Simulation summary

DFT-HSE06 predicts that NaGaO2 [R-3m] has a computed Eg^dir of 5.222 eV.

DFT-PBEsol gives B1 Ga3 P4 [R3m, #160] (-2% [0001] uniaxial strain) a computed Eg^dir of 0.691 eV.

DFT-HSE06 gives B1 Cu2 Ga1 S4 [I-4, #82] a computed Eg^dir of 3.098 eV.

DFT-HSE06 predicts that beta-PbO2 [P4_2/mnm, #136] (uniaxial [100] strain of +1.5%, laterally clamped) has a computed Eg^dir of 0.467 eV, an E(ε) − E(0) of 1.513 meV/atom and an applied uniaxial stress (σ > 0 for tension) of 2.310 GPa.